{"formula": "monoclinic MoNbHf4C4N2", "sg": "C2", "xc": "r²SCAN", "mean interatomic distance between nitrogen and its 6 nearest neighbouring atoms [angstrom]": 2.267, "mean interatomic distance between carbon and its 6 nearest neighbouring atoms [angstrom]": 2.266}
{"formula": "monoclinic GaIn4As3N2", "sg": "C2/m", "xc": "r²SCAN", "mean interatomic distance between nitrogen and its 6 nearest neighbouring atoms [angstrom]": 2.517, "mean interatomic distance between arsenic and its 6 nearest neighbouring atoms [angstrom]": 2.764}
{"formula": "monoclinic Hf3Sc2YC3N3", "sg": "Cm", "xc": "r²SCAN", "mean interatomic distance between nitrogen and its 6 nearest neighbouring atoms [angstrom]": 2.328, "mean interatomic distance between carbon and its 6 nearest neighbouring atoms [angstrom]": 2.327}